Computed values

* magnesium copper selenide (MgCu2Se2) in R-3m, (11-20) surface, 7.8 Å thick film: HSEsol IP 5.62 eV
* Mg-Pt-In compound MgPtIn4 in I4/mcm, Ni_Pt, 1-in-4 replacement: PBEsol substitution energy E_sub 1.26 eV
* Sr-Ca-Ag compound SrCaAg3 in Cmcm, Cd_Ca, 1-in-6 replacement: r2SCAN substitution energy E_sub 0.53 eV
* Ba2PtAs2 in C2/m: PBEsol calculated electronic band gap 0.00 eV
* rubidium strontium antimonide (RbSrSb) in P4/nmm, (100) surface, 5.6 Å thick film: HSE06 mean nearest-neighbour (NN) spacing 3.296 Å, film thickness measured between the outermost atomic centers 3.013 Å, minimum interatomic distance 3.205 Å
* γ-Mg2GeO4, C_O, 1-in-32 replacement: PBEsol (remark: doubtful: two programs disagree under PBEsol) largest local magnetic moment (spin contribution) 1.032 Bohr magnetons
* Bi2O2Te in I4/mmm, Cu_Bi, 1-in-10 replacement: HISS net spin magnetisation per cell 1.777 Bohr magnetons, largest local magnetic moment (spin contribution) 0.754 Bohr magnetons
* V5Mo4Rh in P4/mmm, (101) surface, 5.9 Å film: HSE06 mean density of states in a window of roughly ±0.2 eV centred on EF 0.537 states/eV per atom
* L12 AlFe3: HSE06 volume per atom 12.9 Å^3/atom
* calcium platinum zinc silicide (Ca2Pt4ZnSi3) in P-4m2, neutral V_Pt (site 1 of 3), 40 atoms per supercell, pure elements as reference: r2SCAN defect formation energy 1.74 eV
* RhCo4 in R-3m, (10-11) surface, 6.6 Å film: r2SCAN net magnetic moment μ 1.72 μ_B/atom
* barium strontium indium arsenide (Ba2SrIn2As4) in P-1, Ge_As (3-fold site), 1-in-16 replacement: HSE06 calculated largest energy gap near the Fermi level 0.509 eV, calculated HOMO-LUMO gap 0.000 eV